First-principles data

1. trigonal B1 In1 N1 P1 (No. 156): LDA volume 14 Å³ per atom
2. AlBP2 (C2/m), at 8 GPa: optB88-vdW volume 14 Å³ per atom
3. H6 Na2 Se6 Sn1, 2D sheet: PBE+D3(BJ) electron affinity 3.3 eV
4. FeCo2Pt (Fm-3m): PET-OMat-S (machine-learned potential) volume 13 Å³ per atom
5. orthorhombic Cu1 Ni1 Ru1 (No. 42), at 15 GPa: LDA density of states within about 0.2 eV of the Fermi level 1.283 states/eV per atom, mean Fermi velocity 2.844 10⁵ m/s
6. CaS2 (I4/mmm): TPSS electron effective mass 0.60 electron masses
7. orthorhombic Cd3 In2 Pt3 (No. 25): PBE density 12.63 g/cm³, mean distance to the nearest neighbour 2.855 Å, lattice constant a 4.833 Å, lattice constant b 6.149 Å, lattice constant c 5.099 Å, mean distance from the In site to its 4 nearest neighbours 2.884 Å
8. tetragonal Al2 Ni1 Ti1 (No. 139), +4.5% uniaxial strain along [001], other dimensions held: r2SCAN (remark: doubtful) energy relative to the unstrained cell 9.102 meV/atom, uniaxial stress, positive in tension 4.692 GPa
9. monoclinic Ge1 Si3 Ti4 (No. 10), -0.8% uniaxial strain along [001]: SevenNet-l3i5 (machine-learned potential) (remark: doubtful) energy relative to the unstrained cell 0.226 meV/atom, uniaxial stress, positive in tension -0.594 GPa
10. orthorhombic Re1 Ta1 (No. 65), +0.5% uniaxial strain along [010]: LDA longest distance from Ta to its first shell of neighbours 2.756 Å, mean transverse strain -0.144 %
11. tetragonal Mg2 Pd1 Zn1 (No. 123), -2% uniaxial strain along [110]: LDA density of states within about 0.2 eV of the Fermi level 0.306 states/eV per atom, uniaxial stress, positive in tension -2.018 GPa
12. orthorhombic Mo1 Si6 Ta2 (No. 71): LAK (remark: doubtful: it includes the strain energy of another functional's geometry) formation energy -0.3 eV per atom
13. rhombohedral C2 Nb1 Ta1 (No. 166), +1.5% uniaxial strain along [0001]: PBEsol (remark: without LO-TO splitting) highest zone-center phonon 663 cm⁻¹
14. hexagonal Mn1 Se1 (No. 194), +1.5% biaxial strain in the (10-10) plane: PBEsol magnetic moment 0.0 μB per atom
15. rhombohedral Al1 Ga1 O6 Sc2 (No. 146): PBEsol electron effective mass 0.63 electron masses
16. trigonal Ag1 Pt1 Sn2 (No. 164), on the lattice of PtCuSn2: PET-OMat-S (machine-learned potential) (remark: without LO-TO splitting) highest zone-center phonon 256 cm⁻¹